Formula & Space group & Case & Functional & Net spin moment of the cell [μB] & Largest spin moment on one atom [μB] \\
\hline
C2 I1 K1 N2 & C2/m & neutral N vacancy, supercell of 24 atoms & r2SCAN & 1 & 0.606 \\